Simulation summary

At the GGA-PBE level, La2Tl (P6_3/mmc) shows an energy of formation of -0.3 eV/atom.

According to r2SCAN meta-GGA, RbTaWO6 (Imma) has an energy of formation of -2.7 eV/atom.

At the r2SCAN meta-GGA level, SrPd5 (P6/mmm) shows an energy of formation of -0.4 eV/atom.

At the r2SCAN+rVV10 level, GaHfTe (P4/nmm) shows an energy of formation of -0.7 eV/atom.

According to GGA-PBE, tetragonal Mo5Si3 (I4/mcm) has an energy of formation of -0.4 eV/atom. When Mo5Si3 (I4/mcm) is measured, the formation enthalpy is -310.2 kJ/mol (298 K).

According to r2SCAN meta-GGA, CoP (Pnma) has an energy of formation of -0.5 eV/atom. Experimentally, CoP (Pnma) has a formation enthalpy of -35 kcal/mol (298 K).

At the r2SCAN+rVV10 level, Cs2CuNbTe4 (C2) shows an energy of formation of -0.8 eV/atom.

According to r2SCAN meta-GGA, TbPtIn (P-62m) has an energy of formation of -1.1 eV/atom.

At the r2SCAN meta-GGA level, CaLa2PtGe2 (C2/m) shows an energy of formation of -1.0 eV/atom.

At the r2SCAN meta-GGA level, Ca3Pd2 (R-3) shows an energy of formation of -0.6 eV/atom.

According to r2SCAN meta-GGA, SmCoGe2 (Cmcm) has an energy of formation of -0.6 eV/atom.

At the r2SCAN meta-GGA level, CaLaPd6 (P4/mmm) shows an energy of formation of -0.7 eV/atom.

According to r2SCAN meta-GGA, Zn3MoN4 (Pmn2_1) has an energy of formation of -0.4 eV/atom.

At the r2SCAN meta-GGA level, NaTi3P4 (R-3m) shows an energy of formation of -1.0 eV/atom.

According to r2SCAN meta-GGA, K4ZnO3 (Aea2) has an energy of formation of -1.3 eV/atom.

At the r2SCAN meta-GGA level, OsB2 (osmium diboride) (P6_3/mmc) shows an energy of formation of -0.2 eV/atom.

At the r2SCAN+rVV10 level, LuSeF (Cmcm) shows an energy of formation of -3.1 eV/atom.

At the r2SCAN meta-GGA level, NpO3 (R-3c) shows an energy of formation of -2.9 eV/atom.

At the GGA-PBE level, NiAs-type RhBi (P63/mmc) shows an energy of formation of -0.2 eV/atom.

According to r2SCAN meta-GGA, ordered NaI0.2Cl0.8 (I4/m) has an energy of formation of -1.9 eV/atom.

According to HSE06+D3, CuAlP2S6 (P-3) has an energy of formation of -0.5 eV/atom.

At the r2SCAN meta-GGA level, Gd2RuPd (P4/mmm) shows an energy of formation of -0.5 eV/atom.

According to r2SCAN meta-GGA, ZrRu2SiC (Cmcm) has an energy of formation of -0.6 eV/atom.

At the r2SCAN meta-GGA level, Tl2CuRhCl6 (I4/m) shows an energy of formation of -1.0 eV/atom.

At the r2SCAN meta-GGA level, ordered NiGa0.6Al0.4 (R-3m) shows an energy of formation of -0.5 eV/atom.

According to r2SCAN meta-GGA, B2 CoGa has an energy of formation of -0.2 eV/atom. In the lab, it shows a formation enthalpy of -71 kJ/mol (B2).

According to r2SCAN+rVV10, TlAlSi3P4 (Cm) has an energy of formation of -0.2 eV/atom.

According to r2SCAN meta-GGA, Li2PdO2 (Immm) has an energy of formation of -1.5 eV/atom.

According to r2SCAN meta-GGA, beta-trilithium nitride (P6_3/mmc) has an energy of formation of -0.4 eV/atom. In experiments on Li3N (P6/mmm), the formation enthalpy is -164.4 kJ/mol (298 K).

At the r2SCAN meta-GGA level, Cs3MgH5 (I4/mcm) shows an energy of formation of -0.3 eV/atom.

According to r2SCAN+rVV10, Sr2BeBr6 (C2) has an energy of formation of -1.9 eV/atom.

At the r2SCAN meta-GGA level, Ba2PtTiO6 (Fm-3m) shows an energy of formation of -2.6 eV/atom.